Calculated properties

At the PBEsol level, KLi2AcBi2 in P-3m1, No. 164 shows a Debye temperature from elastic constants of 184.7 K.